Simulation summary

At the DFT-PBE level, antimony in Pm-3m (remark: doubtful) shows a D(E) averaged from about 0.2 eV below to about 0.2 eV above E<sub>F</sub> of 0.515 states/eV per atom. According to PET-OMat-S (machine-learned potential), Be2Zn2SeSTe2 in P3m1, #156 has an E<sub>f</sub> of -0.47 eV atom⁻¹.